{"formula": "tetragonal Cd₂S₃Zn", "sg": "No. 119", "case": "under biaxial strain of -1.5% in the (001) plane", "xc": "DFT-PBE", "total energy per atom referenced to zero strain [meV/atom]": 2.201, "mean in-plane stress σ∥ (positive = tensile) [GPa]": -0.917}
{"formula": "thiospinel CuS₄Ti₂", "case": "under biaxial strain of -2% in the (001) plane", "xc": "DFT (r2SCAN)", "total energy per atom referenced to zero strain [meV/atom]": 6.876, "mean in-plane stress σ∥ (positive = tensile) [GPa]": -3.085}
{"formula": "cubic MgS₈Y₄Zn", "sg": "No. 216", "case": "+0.75% [111] uniaxial strain", "xc": "MACE-MPA-0 (machine-learned potential)", "total energy per atom referenced to zero strain [meV/atom]": 0.313, "stress along the uniaxial loading direction (positive for tension) [GPa]": 0.550}
{"formula": "RbW2O6", "sg": "Fd-3m", "case": "+1.6% biaxial strain in the (001) plane", "xc": "PET-OMAD-S (machine-learned potential)", "total energy per atom referenced to zero strain [meV/atom]": 5.754, "mean in-plane stress σ∥ (positive = tensile) [GPa]": 3.679}
{"formula": "HfS₅SeSn₂", "case": "2D sheet, biaxial in-plane strain ε = +1.5%", "xc": "DFT-PBEsol", "total energy per atom referenced to zero strain [meV/atom]": 4.136, "mean normal membrane stress (tension positive) [N/m]": 1.213}
{"formula": "orthorhombic Fe₃Mo₃Sn₂", "sg": "No. 38", "case": "-1.2% [001] uniaxial strain", "xc": "MACE-MPA-0 (machine-learned potential)", "total energy per atom referenced to zero strain [meV/atom]": 0.519, "stress along the uniaxial loading direction (positive for tension) [GPa]": -0.886}
{"formula": "orthorhombic CLi", "sg": "No. 71", "case": "ε = +3% along [001], all other strain components zero", "xc": "DFT-PBE", "total energy per atom referenced to zero strain [meV/atom]": 1.997, "stress along the uniaxial loading direction (positive for tension) [GPa]": 2.470}
{"formula": "monoclinic LiNbO₃", "sg": "No. 14", "case": "-3% [010] uniaxial strain", "xc": "DFT-PBEsol", "total energy per atom referenced to zero strain [meV/atom]": 3.542, "stress along the uniaxial loading direction (positive for tension) [GPa]": -2.944}
{"formula": "monoclinic NbO₅V", "sg": "No. 8", "case": "[010], [100] shear strain component = +6.75%", "xc": "DFT (r2SCAN)", "total energy per atom referenced to zero strain [meV/atom]": 4.650, "tangential stress [GPa]": 1.711}
{"formula": "monoclinic AlGaSe₈V₂", "sg": "No. 5", "case": "ε_biax = +1.5% in the (001) plane, all other strains zero", "xc": "DFT-PBE", "remark": "doubtful: it includes the strain energy of another functional's geometry", "total energy per atom referenced to zero strain [meV/atom]": -8.576}
{"formula": "CsCl-type AgMg", "case": "ε_biax = +3% in the (001) plane, all other strains zero", "xc": "PET-OMAD-S (machine-learned potential)", "total energy per atom referenced to zero strain [meV/atom]": 12.74, "mean in-plane stress σ∥ (positive = tensile) [GPa]": 3.597}
{"formula": "t-O₂Zr", "case": "under biaxial strain of +3.6% in the (001) plane", "xc": "rigid-ion Morse (force field)", "remark": "doubtful", "total energy per atom referenced to zero strain [meV/atom]": 61.48, "mean in-plane stress σ∥ (positive = tensile) [GPa]": 23.23}
{"formula": "TiMo3Co8", "sg": "P-4m2", "case": "+2% biaxial strain in the (001) plane", "xc": "EAM (force field)", "total energy per atom referenced to zero strain [meV/atom]": 6.988, "mean in-plane stress σ∥ (positive = tensile) [GPa]": 4.186}
{"formula": "NbSeTe", "case": "2D sheet, biaxial in-plane strain ε = -2%", "xc": "MACE-MPA-0 (machine-learned potential)", "total energy per atom referenced to zero strain [meV/atom]": 8.934, "mean normal membrane stress (tension positive) [N/m]": -1.980}
{"formula": "orthorhombic Bi₂BrClO₄Sr₂", "sg": "No. 38", "case": "under biaxial strain of -2.25% in the (001) plane", "xc": "PET-MAD-S 1.6 (machine-learned potential)", "total energy per atom referenced to zero strain [meV/atom]": 8.966, "mean in-plane stress σ∥ (positive = tensile) [GPa]": -3.152}
{"formula": "orthorhombic CNTi₂", "sg": "No. 65", "case": "[001], [100] shear strain component = +2.4%", "xc": "GFN1-xTB (tight binding)", "total energy per atom referenced to zero strain [meV/atom]": 2.238, "tangential stress [GPa]": 3.138}
{"formula": "NiAs-type CuSn", "case": "+0.75% [0001] uniaxial strain", "xc": "DFT-PBEsol", "remark": "doubtful", "total energy per atom referenced to zero strain [meV/atom]": 0.749}
{"formula": "cubic FeMnNi₆", "sg": "No. 225", "case": "ε_biax = -2.25% in the (001) plane, all other strains zero", "xc": "MACE-MPA-0 (machine-learned potential)", "total energy per atom referenced to zero strain [meV/atom]": 18.21, "mean in-plane stress σ∥ (positive = tensile) [GPa]": -12.28}
{"formula": "K3Na2Cl5", "sg": "Immm", "case": "-0.5% uniaxial strain along [010]", "xc": "DFT-PBEsol", "total energy per atom referenced to zero strain [meV/atom]": 0.239, "stress along the uniaxial loading direction (positive for tension) [GPa]": -0.236}
{"formula": "TaNbMo2", "sg": "Pmmm", "case": "+3% shear strain between [010] and [001]", "xc": "PET-OMat-S (machine-learned potential)", "total energy per atom referenced to zero strain [meV/atom]": 3.995, "tangential stress [GPa]": 2.552}
{"formula": "orthorhombic C₅Nb₃Ta₂", "sg": "No. 71", "case": "ε = +1.5% along [100], all other strain components zero", "xc": "PET-OMAD-S (machine-learned potential)", "total energy per atom referenced to zero strain [meV/atom]": 3.492, "stress along the uniaxial loading direction (positive for tension) [GPa]": 6.677}
{"formula": "MnO₃Ti-I", "case": "under biaxial strain of -3% in the (0001) plane", "xc": "DFT-PBEsol", "remark": "doubtful", "total energy per atom referenced to zero strain [meV/atom]": 21.06}
{"formula": "AuCuSn2", "sg": "P3m1", "case": "-2.4% biaxial strain in the (0001) plane", "xc": "DFT (r2SCAN)", "remark": "doubtful", "total energy per atom referenced to zero strain [meV/atom]": 13.82}
{"formula": "tetragonal Ni₉SbSn₂", "sg": "No. 139", "case": "-1.5% [100] uniaxial strain", "xc": "SevenNet-l3i5 (machine-learned potential)", "total energy per atom referenced to zero strain [meV/atom]": 0.919, "stress along the uniaxial loading direction (positive for tension) [GPa]": -1.490}